{"formula": "Pd3Se", "sg": "No. 63", "xc": "hybrid DFT (HSE06)", "formation energy from the elements [eV atom⁻¹]": -0.3}
{"formula": "Li3CuMgBeAl4Se2S8", "sg": "No. 1", "xc": "DFT (r2SCAN)", "formation energy from the elements [eV atom⁻¹]": -1.3}
{"formula": "Rb2AgVSe4", "sg": "No. 70", "xc": "DD-r2SCANH with spin-orbit coupling", "calculated E_gap [eV]": 2.5}
{"formula": "In3SbTe4", "sg": "R-3m", "xc": "r2SCAN+rVV10", "calculated density [g/cc]": 6.66, "energy above the convex hull of competing phases [meV per atom]": 88, "cohesive energy E_c [eV atom⁻¹]": 2.88, "N(E_F) [per eV per atom]": 0.41}